Computed values

Task: estimate the HSE06 on r²SCAN geometries result for an O atom (bonded to 3 In and 1 Zn at 2.02 to 2.26 Å) (the 2nd highest in coupling of 3 such) in amorphous mixed oxide of indium, gallium and zinc in the atomic proportions 3:1:2 (quenched structure 4, no defects) (remark: such values missed their lab check; a learned potential made the glass).
Answer: ¹⁷O QCC (C_Q) 1.31 MHz

Task: estimate the r2SCAN meta-GGA result for an O atom (bonded to 1 In and 3 Zn; 2.93 Å from the defect) at an O vacancy holding two H (charge 0; as two H on metals; the missing O was bonded to 2 In and 2 Zn; nearest metals In at 2.1 Å, Zn at 2.2 Å, Zn at 2.3 Å, In at 2.3 Å and Zn at 3.3 Å) in a-InZnO (In:Zn = 2:1) (remark: such values missed their lab check; a learned potential made the glass).
Answer: ¹⁷O QCC (C_Q) -1.61 MHz and EFG tensor asymmetry 0.20

Q: What does LAK on r²SCAN geometries give for an O atom (bonded to 1 In and 2 Zn; 2.68 Å from the defect) at interstitial H (charge +1; as a hydroxyl; nearest metals Zn at 2.4 Å, Zn at 2.4 Å, Zn at 2.4 Å, Ga at 2.4 Å and In at 2.7 Å) in amorphous InGaZnO4 of low density (5.53 g/cm³) (remark: such values missed their lab check; a learned potential made the glass)?
A: The ¹⁷O QCC (C_Q) is 5.30 MHz.

Task: estimate the r2SCAN meta-GGA result for an O atom (bonded to 3 In and 1 Ga; 2.42 Å from the defect) at an O vacancy (charge +2; the missing O was bonded to 3 In; nearest metals In at 2.1 Å, In at 2.2 Å, In at 2.3 Å, In at 3.2 Å and In at 3.3 Å) in amorphous mixed oxide of indium, gallium and zinc in the atomic proportions 3:1:1 (remark: such values missed their lab check; a learned potential made the glass).
Answer: ¹⁷O QCC (C_Q) -3.44 MHz and EFG tensor asymmetry 0.70

Task: estimate the r2SCAN meta-GGA result for an O atom (bonded to 3 Ga; 3.03 Å from the defect) at an O vacancy (charge 0; the missing O was bonded to 3 Ga; nearest metals Ga at 1.4 Å, Ga at 1.7 Å, Ga at 2.1 Å, Ga at 3.5 Å and Ga at 3.5 Å) in amorphous mixed oxide of indium, gallium and zinc in the atomic proportions 1:3:2 (remark: such values missed their lab check; a learned potential made the glass).
Answer: ¹⁷O QCC (C_Q) 3.83 MHz and EFG tensor asymmetry 0.76

Task: estimate the HSE06 on r²SCAN geometries result for an O atom (bonded to 1 In, 1 Ga and 1 Zn; 3.51 Å from the defect) at interstitial H (charge -1; as H on metal; nearest metals In at 1.8 Å, In at 2.1 Å, Ga at 3.3 Å, Zn at 3.4 Å and In at 3.6 Å) in amorphous mixed oxide of indium, gallium and zinc in the atomic proportions 2:2:1 (remark: such values missed their lab check; a learned potential made the glass; usually not the lowest form at this charge).
Answer: ¹⁷O QCC (C_Q) 5.98 MHz

Q: What does HSE06 on r²SCAN geometries give for an O atom (bonded to 1 In, 1 Ga and 1 Zn; 3.75 Å from the defect) at interstitial H (charge -1; as a hydroxyl; nearest metals Zn at 2.3 Å, Ga at 2.5 Å, Ga at 2.5 Å, Zn at 2.6 Å and Zn at 2.8 Å) in amorphous mixed oxide of indium, gallium and zinc in the atomic proportions 2:1:2 (remark: such values missed their lab check; a learned potential made the glass; metals trap two of the electrons, and in HSE06 such forms are almost never as stable as charge +1)?
A: The ¹⁷O QCC (C_Q) is 4.39 MHz.

Task: estimate the r2SCAN meta-GGA result for an O atom (bonded to 2 In and 1 Ga at 1.91 to 2.23 Å) in amorphous mixed oxide of indium, gallium and zinc in the atomic proportions 2:1:1 (quenched structure 1, no defects) (remark: such values missed their lab check; a learned potential made the glass).
Answer: ¹⁷O QCC (C_Q) 4.10 MHz and EFG tensor asymmetry 0.56